DFT results

## a free-standing (011) film of 8 cation layers cut from polar orthorhombic (Pca21) ZrO2, polar axis c, with 1 NH3 taken up on each face per 38 Å² cell
r2SCAN+rVV10 results
remark: not checked against measurements; it may have no barrier to the lower form; only metastable
distance between cation planes 7 and 8, counting from the positively polarised side: 1.592 Å

## 4H-SiC (P63mc), interstitial O, 4H polytype, neutral
r2SCAN + T-matrix results
remark: not checked against measurements; rough, as an atom is too loosely held to be harmonic; its structure depends on the supercell's size
resonant frequency of phonon–defect scattering: 2.6 THz

## NH adsorbed on OH-terminated amorphous Al2O3 (7.2 OH nm⁻²), molecularly adsorbed at 0.90 per nm²
rev-vdW-DF2//r2SCAN+rVV10 results
remark: not checked against measurements; one small patch, and a learned potential made the glass; the surface is metastable, as it has a lower form; at best metastable, as a reacted form is lower in r2SCAN+rVV10; a bond of the surface opens
Ead (negative values indicate attraction to the surface): -1.63 eV

## α-cristobalite SiO2(101) surface with a single-silanol density of 4.9 nm⁻², reaction O-Ru(EtCp)* + O3 → O-Ru(EtCpO3)* (oxidant's insertion; following O-H* + Ru(EtCp)(dmpd) → O-Ru(EtCp)* + Hdmpd; the grafted Ru is bonded to one O and one OH of the surface; dmpd = 2,4-dimethylpentadienyl), 1.63 nm² supercell
RPBE//r2SCAN+rVV10 results
remark: not checked against measurements
E_rxn (product vs. separated reactants): -0.14 eV